compound & symmetry & case & method & remark & minimum distance from F to its nearest neighbors [angstrom] & longest F–neighbour distance in the first coordination sphere [angstrom] \\
\hline
NaIrF6 & R-3 & +3% uniaxial strain along [1-100], other dimensions held & r2SCAN & doubtful: the cells may be in different spin or electronic states, so their differences needn't come from the stated change & 1.880 & 1.905 \\